tetragonal ordered AlP₀.₅As₀.₅ (P4̄m2)
functional: DFT-LDA
Debye temperature derived from elastic moduli: 449.9 K

orthorhombic ordered Mg₀.₅Zn₀.₅Si₂O₅ (Amm2)
functional: r²SCAN
Debye temperature derived from elastic moduli: 754.6 K

wurtzite MgTe (P6₃mc)
functional: BLYP
Debye temperature derived from elastic moduli: 202.6 K

hexagonal Au₂Sc (P6/mmm), at 3 GPa
functional: GGA-PBEsol
Debye temperature derived from elastic moduli: 156.6 K

tetragonal PbNa (P4/mmm)
functional: r²SCAN
Debye temperature derived from elastic moduli: 163.9 K

In3P2As (Cm)
functional: GFN1-xTB (tight binding)
Debye temperature derived from elastic moduli: 234.3 K

tetragonal In₂CuLiS₄ (I4̄)
functional: GGA-PBE
Debye temperature derived from elastic moduli: 272.3 K

trigonal ordered In₀.₅Ga₀.₅N (P3m1)
functional: DFT-LDA
Debye temperature derived from elastic moduli: 470.0 K

tetragonal ordered MgSn₀.₅Si₀.₅N₂ (I4̄)
functional: r²SCAN
Debye temperature derived from elastic moduli: 637.9 K

monoclinic ordered AgIn₀.₅Ga₀.₅O₂ (P2/m)
functional: r²SCAN+D4
Debye temperature derived from elastic moduli: 326.9 K

TiO₂-II (Pbcn)
functional: GGA-PBEsol
Debye temperature derived from elastic moduli: 693.8 K
observed: TiO2 (phase not stated): Debye temperature 760 K (limit as T approaches 0 K)

phenacite-type Ge₃N₄
functional: GGA-PBE
Debye temperature derived from elastic moduli: 559.9 K

Au
functional: GGA-PBE
Debye temperature derived from elastic moduli: 132.4 K
observed: Debye temperature 165 K (low-temperature value)

monoclinic Al₂InSc₃N₆ (Cm)
functional: GGA-PBEsol
Debye temperature derived from elastic moduli: 792.3 K

CuPt-ordered In₀.₅Ga₀.₅Sb
functional: GGA-PBEsol
remark: doubtful: the k-mesh, or the interpolation on it, may be too coarse
Debye temperature derived from elastic moduli: 212.4 K

cubic YSb (F4̄3m)
functional: PET-OMat-S (machine-learned potential)
Debye temperature derived from elastic moduli: 74.24 K